Compound & Symmetry & Functional & Heat of formation [eV per atom] \\
\hline
CuSiO₃ & Pmma, no. 51 & r²SCAN+U+rVV10 & -2.15 \\
YLi & Pm3̄m, no. 221 & r2SCAN meta-GGA & 0.15 \\